{"formula": "reconstructed OH-terminated amorphous InGaZnO4 surface with 5.2 HF/nm² added", "case": "recoil ejection of Zn(OH2) from the surface, collective outward-normal kick to Zn(OH2), 2 Zn-O and 2 Zn-F surface bonds, Zn 2.09 Å below the highest atom, 1.16 nm² cell, 0 K", "xc": "DFT-r2SCAN", "remark": "a learned potential made the glass", "mean length of its Zn-O bonds to the surface (before the kick) [Å]": 1.99, "mean length of its Zn-F bonds to the surface (before the kick) [Å]": 2.04, "Zn-O bond length within the group (before the kick) [Å]": 2.09, "mean O-H bond length within the group (before the kick) [Å]": 0.98, "total Bader charge of the group (before the kick) [e]": 1.46, "Bader charge of the kicked Zn (before the kick) [e]": 1.40}